Simulation summary

a-InGaZnO4 (cooling rate 3 K/ps), Ga atom (bonded to 4 O; 2.71 Å from the defect) at interstitial H (charge -1; as a hydroxyl; nearest metals Zn at 2.5 Å, Ga at 2.7 Å, Ga at 2.8 Å, Zn at 2.8 Å and In at 2.9 Å)
functional: r2SCAN
remark: such values missed their lab check; a learned potential made the glass; metals trap two of the electrons, and in HSE06 such forms are almost never as stable as charge +1
quadrupole coupling C_Q of ⁷¹Ga: 26.4 MHz
field-gradient asymmetry η: 0.64